First-principles data

| crystal | system | theory | remark | Ru 3d5/2 binding energy (referenced to the Fermi level, calibrated to one measured line) [eV] | Ru 3d5/2 core-level shift with respect to the substrate line [eV] |
|---|---|---|---|---|---|
| Ru(0001)-p(2×2)-O (θ = 1/4, hcp sites) | surface Ru atom (bonded to H and 9 Ru, and to Si of the adsorbate; 1.1 Å below the adsorbate-free surface's top heavy atom) beside reacted SiH3(NEt2) (split into C4H11NSi (on O and Ru) and 2 × H (on Ru)), adsorbate coverage of 0.99 per nm² | RPBE ΔSCF on r2SCAN+rVV10 geometries | its lab check passed, but had no case like this; other products may be lower | 279.68 | -0.31 |